At the harmonic transition-state theory on optB88-vdW//rev-vdW-DF2 level, the elementary step chain-C6* → CCCC* + C2* over Mo(110) (chain-C6: a chain of bare carbon atoms) (remark: the same calculation in rev-vdW-DF2 missed its lab check on barriers) shows a log10 of the forward rate constant in s⁻¹ at 200 °C of 7.2, a log10 of the forward rate constant in s⁻¹ at 300 °C of 8.3, a log10 of the forward rate constant in s⁻¹ at 400 °C of 9.1 and a log10(k_rev/s⁻¹) at 300 °C, per site at unit coverages of -0.3.
According to harmonic transition-state theory on rev-vdW-DF2, the elementary step SiH4* → SiH3* + H* on Si-covered Ir(111) with 7.8 preadsorbed Si atoms per nm² (lateral cell area: 1.03 nm²) (remark: this method missed its lab check on clean surfaces' barriers) has a log10 of the forward rate constant in s⁻¹ at 200 °C of 8.1, a log10 of the forward rate constant in s⁻¹ at 300 °C of 8.7, a log10 of the forward rate constant in s⁻¹ at 400 °C of 9.1, a log10(k_rev/s⁻¹) at 300 °C, per site at unit coverages of 1.2 and a log10 of the reactive uptake coefficient per gas-surface collision at T = 300 °C of -3.3.
According to harmonic transition-state theory on RPBE//rev-vdW-DF2, Ru(cyclo[CCHCHCHCHCH])(chd)* dissociation on Ru(0001) (forming Ru(chd)* + cyclo[CCHCHCHCHCH]*) (chd: 1,3-cyclohexadiene) has a log10 of the forward rate constant in s⁻¹ at 200 °C of 8.3, a log10 of the forward rate constant in s⁻¹ at 300 °C of 9.2, a log10 of the forward rate constant in s⁻¹ at 400 °C of 9.8 and a log10(k_rev/s⁻¹) at 300 °C, per site at unit coverages of 9.8.
At the harmonic transition-state theory on RPBE//rev-vdW-DF2 level, the reaction Me-amd* + HI* → HMe-amd* + I* on Rh(111) (HMe-amd: N,N'-dimethylacetamidine, Me-amd: N,N'-dimethylacetamidinate) shows a log10 of the forward rate constant in s⁻¹ at 200 °C, per site at unit coverages of 5.8, a log10 of the forward rate constant in s⁻¹ at 300 °C, per site at unit coverages of 6.8, a log10 of the forward rate constant in s⁻¹ at 400 °C, per site at unit coverages of 7.5 and a log10(k_rev/s⁻¹) at 300 °C, per site at unit coverages of -2.0.
At the harmonic transition-state theory on rev-vdW-DF2 level, CCCC* → CCC* + C* on Al/Ni-terminated NiAl(110) (remark: this method missed its lab check on barriers) shows a log10 of the forward rate constant in s⁻¹ at 200 °C of -2.7, a log10 of the forward rate constant in s⁻¹ at 300 °C of -0.1, a log10 of the forward rate constant in s⁻¹ at 400 °C of 1.8 and a log10(k_rev/s⁻¹) at 300 °C, per site at unit coverages of 0.6.
According to harmonic transition-state theory on optB88-vdW//rev-vdW-DF2, cleavage of fluorine from surface-bound PF3, with PF2 and F both staying adsorbed, on Mo3Si(110) terminated by silicon (remark: the same calculation in rev-vdW-DF2 missed its lab check on barriers) has a log10 of the forward rate constant in s⁻¹ at 200 °C of 3.7, a log10 of the forward rate constant in s⁻¹ at 300 °C of 5.2, a log10 of the forward rate constant in s⁻¹ at 400 °C of 6.3, a log10(k_rev/s⁻¹) at 300 °C, per site at unit coverages of 3.6 and a log10 of the reactive uptake coefficient per gas-surface collision at T = 300 °C of -0.1.
According to harmonic transition-state theory on rev-vdW-DF2, CH3C* dissociation to CH2C* and H* on C54-phase TiSi2(131) with mixed Si/Ti termination (indexed with a < b < c) (remark: this method missed its lab check on barriers) has a log10 of the forward rate constant in s⁻¹ at 200 °C of 8.0, a log10 of the forward rate constant in s⁻¹ at 300 °C of 8.9, a log10 of the forward rate constant in s⁻¹ at 400 °C of 9.4 and a log10(k_rev/s⁻¹) at 300 °C, per site at unit coverages of 9.5.
According to harmonic transition-state theory on optB88-vdW//rev-vdW-DF2, scission of SiH2CH3* into SiHCH3* and H* on Si-terminated MnP-type RhSi(011) (cell axes ordered b < a < c) (remark: the same calculation in rev-vdW-DF2 missed its lab check on barriers) has a log10 of the forward rate constant in s⁻¹ at 200 °C of 11.3, a log10 of the forward rate constant in s⁻¹ at 300 °C of 11.6, a log10 of the forward rate constant in s⁻¹ at 400 °C of 11.8 and a log10(k_rev/s⁻¹) at 300 °C, per site at unit coverages of 10.1.
At the harmonic transition-state theory on RPBE//rev-vdW-DF2 level, cleavage of chlorine from surface-bound Al(CH3)2ClI, with Al(CH3)2I and Cl both staying adsorbed, on Al3Ti(110) terminated by aluminum (remark: a lower path, on which other bonds change too, may exist) shows a log10 of the forward rate constant in s⁻¹ at 200 °C of 5.2, a log10 of the forward rate constant in s⁻¹ at 300 °C of 6.5 and a log10 of the forward rate constant in s⁻¹ at 400 °C of 7.5.
According to harmonic transition-state theory on RPBE//rev-vdW-DF2, the reaction N(CH3)2* → CH3NCH2* + H* on Si-terminated tetragonal MoSi2(112) has a log10 of the forward rate constant in s⁻¹ at 200 °C of -0.3, a log10 of the forward rate constant in s⁻¹ at 300 °C of 1.9, a log10 of the forward rate constant in s⁻¹ at 400 °C of 3.4 and a log10(k_rev/s⁻¹) at 300 °C, per site at unit coverages of 6.4.
According to harmonic transition-state theory on RPBE//rev-vdW-DF2, the reaction Mo(NH)F2* + H* → Mo(NH)F* + HF* on Mo/N-terminated β-Mo2N(001) has a log10 of the forward rate constant in s⁻¹ at 200 °C, per site at unit coverages of -3.4, a log10 of the forward rate constant in s⁻¹ at 300 °C, per site at unit coverages of -0.5, a log10 of the forward rate constant in s⁻¹ at 400 °C, per site at unit coverages of 1.6 and a log10(k_rev/s⁻¹) at 300 °C, per site at unit coverages of 11.2.
At the harmonic transition-state theory on rev-vdW-DF2 level, CH3N(CH2)NH2* → CH2N(CH2)NH2* + H* on Cu(111) (remark: this method missed its lab check on barriers) shows a log10 of the forward rate constant in s⁻¹ at 200 °C of 5.6, a log10 of the forward rate constant in s⁻¹ at 300 °C of 7.2, a log10 of the forward rate constant in s⁻¹ at 400 °C of 8.3 and a log10(k_rev/s⁻¹) at 300 °C, per site at unit coverages of 10.3.